Computed values

substrate-free (-201) film of beta-Ga<sub>2</sub>O<sub>3</sub> (C2/m) made up of 6 cationic layers, each face carrying 2 additional O as peroxide per 45 Å² cell, 2 × 1 lateral supercell, indexing cell 12.2 × 3.0 × 5.8 Å
functional: r²SCAN+rVV10
remark: not checked against measurements
surface stress f along the 6.08 Å cell axis (f > 0 for tension): -1.71 N/m
surface stress ⊥ 6.08 Å cell edge (+ tensile, − compressive): 0.28 N/m
absolute shear surface stress along the 6.08 Å lattice vector: 0.27 N/m

clean (010)-oriented NiSi surface (Pnma convention, b shorter than a and c), C atom (bonded to 3 H and B, and to Ni of the surface) of intact adsorbed BMe3, adsorbed at a surface density of 0.89 × 10¹⁴ per cm²
functional: r²SCAN+rVV10
remark: the thin slab distorts; the surface is metastable, as it has a lower form
smallest bond length d(C–H): 1.09 Å
max. C-H bond distance: 1.14 Å
internuclear distance of the carbon-boron bond: 1.62 Å
r(C_ads–Ni_surf): 2.22 Å
height along the surface normal, measured from the adsorbate-free slab's topmost heavy atom: 2.3 Å

β-Si<sub>3</sub>N<sub>4</sub>(0001) with 6.0 × 10¹⁴ Cl/cm² and 6.0 × 10¹⁴ NH/cm², etch step (*N)2(*NH)SiCl + HF(g) + H2O(g) → (*N)2(*NH)SiF + HCl(g) + H2O(g) (HF replacing Cl, with H2O as the proton's relay), lateral cell size: 1.50 nm²
functional: r²SCAN+rVV10
Si-F distance at the transition state (a bond that the reaction forms): 1.79 Å
O-H distance at the transition state (a bond that the reaction forms): 1.06 Å
Cl-H distance at the transition state (a bond that the reaction forms): 2.03 Å
fluorine–hydrogen separation in the transition state for the bond that breaks: 1.37 Å
oxygen–hydrogen separation in the transition state for the bond that breaks: 1.01 Å
silicon–chlorine separation in the transition state for the bond that breaks: 2.54 Å

protonolysis reaction In(CH<sub>3</sub>)<sub>2</sub>(NH<sub>2</sub>)(g) + NH<sub>3</sub>(g) → In(CH<sub>3</sub>)(NH<sub>2</sub>)<sub>2</sub>(g) + CH<sub>4</sub>(g)
functional: ωB97X-D3(BJ)
length of the reacting In–C bond in the first reactant: 2.14 Å
BO_Mayer(In–C) of the reacting bond in reactant 1: 1.05
Hirshfeld atomic charge on indium in reactant 1: 0.61 e
length of the hydrogen–nitrogen bond that reacts in the second reactant: 1.01 Å
MBO of the reacting H–N bond in reactant 2: 1.00

bilayer of GaSe-type GaInS2 (S-Ga-In-S from the bottom) on SnSe2 sliding from AbC AccA to AbC BaaB stacking, stacking written from the bottom layer up, anion sites capitalized, lattice mismatch fully accommodated by strain
functional: r²SCAN+rVV10
remark: not checked against measurements; the shear stress is rough
τ<sub>max</sub> out of AbC AccA stacking: 283 MPa

Cu (Fm-3m), ordered substitutional alloy with Hf occupying 1/16 of the Cu sites, neutral Cu<sub>15</sub>Hf cell, space group Im-3m
functional: RPBE
mean a-axis lattice parameter in terms of the host cell: 3.738 Å

substitutional lithium on an tungsten site in a-W<sub>39</sub>Si<sub>23</sub>N<sub>38</sub>, averaged over the different sites
functional: DFT-r2SCAN
remark: not checked against measurements; a learned potential made the glass; sites were chosen for an easy hop of the host's atom
barrier to jump into a neighbouring W vacancy: 0.27 eV

α-cristobalite SiO2(101) with 4.9 F per nm², C atom (bonded to 3 H and Al; one of 2 alike) of intact adsorbed AlMe2(OiPr), coverage 0.61 per nm²
functional: r²SCAN ΔSCF on r²SCAN+rVV10 geometries
remark: not checked against measurements
C 1s core-level shift with respect to C bound to 3 H and Al in gaseous dimethylaluminum isopropoxide: 0.01 eV
initial-state part of the C 1s shift (relative to C bonded to 3 H and Al in gaseous AlMe2(OiPr)): 0.73 eV
final-state effect on the C 1s BE shift relative to C bonded to 3 H and Al in gaseous AlMe2(OiPr): -0.72 eV

4H-SiC, B–Mg complex (B<sub>Si</sub>–Mg<sub>Si</sub>), 4H polytype, charge state 0, S = 3/2, both on quasi-cubic Si sites, approximately C1 symmetry
functional: r²SCAN on HSE06 geometries
remark: such values missed their lab check; the ground state is unsure; not corrected for spin contamination; values under 150 MHz may be the supercell's
spin-spin contribution to the zero-field splitting D: -356 MHz
unsigned ZFS E value (electron spin dipolar term only): 89 MHz

hydroxyl-covered monoclinic HfO<sub>2</sub>(-111) with OH densities of 2.3 nm⁻² (terminal) and 2.3 nm⁻² (bridging), surface Hf atom (bonded to 6 O, and to N of the adsorbate; 1.7 Å below the adsorbate-free surface's top heavy atom) beside intact adsorbed NH, adsorbed at a surface density of 0.76 × 10¹⁴ per cm²
functional: r²SCAN ΔSCF on r²SCAN+rVV10 geometries
remark: its lab check passed, but had no case like this; its calibration, in a metal, may not carry over; less sure for a transition metal in a compound
Hf 4f7/2 core ionization energy (relative to the vacuum level of the surface with no adsorbate, calibrated using one experimental peak): 21.23 eV

fourth transition state in the aqueous cleavage of the Si-N bond of Si(NHSiH3)2(NH2)-NHSiH3 (a cluster model of silicon nitride) by HF2⁻ with NH4⁺, 3 further explicit waters, etchant at 1 mol/L, its parts already together, associative path; at this point: Si-N breaks
functional: ωB97M-V/SMD//B3LYP-D4
WBI(Si–N_leaving): 0.15
intrinsic atomic orbital (IAO) charge on the Si center: 1.80 e
charge of the departing N atom in the intrinsic atomic orbital basis: -1.00 e

bare Ru(0001) surface, band of the antisymmetric C-H stretch of CH3 bonded to O (2 modes per cell) at the reacting site before the step OMe* → O* + CH3* (earlier: OMe is adsorbed alone), slab model with a cell area of 1.0 nm²
functional: r²SCAN+rVV10
d<sub>avg</sub> of the bonds involved in the stretching mode: 1.093 Å
axial component of the bond's Cartesian interatomic force constant: 30.0 eV/Å²

bare Al(111) surface, band of the symmetric C-H stretch of CH3 bonded to Si (3 modes per cell) at the reacting site before the step SiMe3* → SiMe2* + Me* (earlier: SiMe3(NMe2) dissociates at its bond to NMe2), slab model with a cell area of 1.1 nm²
functional: DFT-PBEsol
remark: not checked against measurements
surface-normal component of the infrared intensity per cell: 12 km/mol

bare Ir(111), band of the bend of IrH bonded to 9 Ir (the lower in wavenumber of 2 such; one mode per cell) at the reacting site before the step Me* + H* → CH4 (earlier: CH4 dissociates at a bond to H), 1.0 nm² cell
functional: rev-vdW-DF2
remark: such values missed their lab check in r2SCAN+rVV10
vibrational frequency in the harmonic approximation: 385 1/cm

reaction Al(N(CH3)2)(acac)* → Al(N(CH3)2)* + acac* on Al/Cu-terminated η2-CuAl(001) (axes b < c < a), acac: acetylacetonate
functional: optB88-vdW//rev-vdW-DF2
remark: this method puts whole depositions too far uphill
reaction energy E<sub>rxn</sub>, non-interacting separate adsorbates: 0.79 eV

fluorinated MgO(111), with 13.1 bridging F per nm², after adsorbing 6.6 HF per nm², 0.92 nm² cell
functional: r²SCAN+rVV10
remark: a rebuilt layer, which a real surface needn't reach
number of severed backbonds in the slab cell: 18

ZrSiO<sub>4</sub> (I4<sub>1</sub>/amd), F–vacancy complex (F<sub>O</sub>–V<sub>Si</sub>), charge 0, spin 1/2, about Cs symmetry, nucleus: Zr with 8 O at 2.14 to 2.20 Å, 2.16 Å from the atom with the most spin
functional: DFT-HSE06
e²qQ/h (⁹¹Zr): 1.41 MHz
nuclear quadrupole coupling asymmetry η: 0.77
integrated spin magnetization in the atom's Voronoi volume: -0.018 electrons
PAW-sphere s spin population of the atom: -0.003 electrons
p-orbital spin population in the atom's PAW sphere: -0.001 electrons
d-orbital spin population in the atom's PAW sphere: -0.014 electrons

amorphous In-Ga oxide (In:Ga = 1:2), Ga atom (neighbours O at 1.80, 1.83 and 2.02 Å; H at 1.55 Å; nearest metal In at 2.99 Å; 1.55 Å from the defect) at an O vacancy holding two H (charge 0; as two H on metals; the missing O was bonded to 2 Ga; nearest metals Ga at 1.7 Å, Ga at 1.9 Å, Ga at 2.6 Å, In at 3.4 Å and In at 3.5 Å)
functional: LAK ΔSCF on r²SCAN geometries
remark: not checked against measurements; a learned potential made the glass; includes a lasting rearrangement of the glass
Ga 2p XPS binding energy shift vs. the mean over Ga atoms in the defect-free film: -0.08 eV

amorphous In-Zn oxide (In:Zn = 1:2), O atom (neighbours Zn at 1.91 Å (which has 4 O), In at 2.09 Å (5 O), In at 2.21 Å (5 O), In at 2.46 Å (5 O); 2.91 Å from the defect) at an O vacancy holding one H (charge +1; as H on metal; the missing O was bonded to 3 In and 2 Zn; nearest metals Zn at 1.9 Å, In at 2.1 Å, In at 2.5 Å, In at 2.7 Å and Zn at 2.7 Å)
functional: HSE06 on r²SCAN geometries
remark: such values missed their lab check; a learned potential made the glass
oxygen-17 quadrupolar coupling C_Q: -4.14 MHz
asymmetry parameter of the nuclear quadrupole interaction: 0.84

Se-In-In-Te-Te-In-In-Se (bottom to top) In<sub>2</sub>SeTe bilayer of GaSe-type layers in AbbA CbbC stacking, site order: bottom to top, uppercase = anion
functional: DFT (LDA)
remark: not checked against measurements
E<sub>rel</sub> vs. AbbA BaaB stacking: 8.92 meV per unit cell
interlayer spacing d (between the facing atomic planes): 3.113 Å
rigid-layer shear mode frequency: 13.9 1/cm
interlayer breathing mode of rigid layers: 21.2 1/cm

Cl diffusion along the coincidence interface of Cu(111) with Al-terminated wurtzite AlN(0001), domain-matched at 13:9 surface unit cells, 13.9° twist, AlN carrying strains of -2.2% and -2.2%
functional: DFT-PBEsol
remark: the same calculation in r2SCAN missed its lab check; an idealized interface
energy change on segregation from the lowest-energy site in bulk Cu (negative if energetically favourable): -1.59 eV

Se-doped AlN (P63mc, 2.78% of N sites substituted, 1.3×10²¹ cm⁻³), neutral dopant superlattice, lattice fixed at the undoped r2SCAN value, C<sub>s</sub> site, without SOC
functional: HSE06 on r²SCAN geometries
remark: not checked against measurements; one dopant per cell can't show mixed charge states
number of free charge carriers in the host bands per impurity atom: 0.00

the gas-phase protolysis WCl5 + CH3CH2OH → W(CH3CH2O)Cl4 + HCl
functional: r²SCAN-D4//ωB97X-D3(BJ)
remark: the same calculation in ωB97M-V missed its lab check on activation energies; strong spin-orbit coupling is left out
activation enthalpy at 298 K relative to the separated reactants on the doublet surface: -27.0 kJ mol⁻¹

Si(111), with one CH3 on each top Si atom, surface Si atom (bonded to C and 2 Si, and to O of the adsorbate; 1.6 Å below the adsorbate-free surface's top heavy atom) beside reacted RuO4 (split into HORu (with H from the slab, on C) and 3 × O (on Si)), coverage 0.87 per nm²
functional: r²SCAN on r²SCAN+rVV10 geometries
remark: other products may be lower
ground-state q<sub>Bader</sub>(Si): 1.19 e
Si Bader charge (core-hole state, incl. hole charge): 0.35 e